First-principles data

Within r2SCAN, the (010) surface of InGaS3 (space group Cm) (7.7 Å film) is found to have an ionization potential (IP) of 6.61 eV.
An ultrathin sheet of gray As (layer count 2) was studied in rev-vdW-DF2, where its ionization potential (IP) equals 4.52 eV.
An ultrathin sheet of CrSiTe3 (space group #148) (layer count 2) was studied in vdW-DF-cx, where its ionization potential (IP) equals 5.07 eV.
Within LDA, an ultrathin sheet of HgGeBr5Cl (remark: doubtful) is found to have an ionization potential (IP) of 7.04 eV.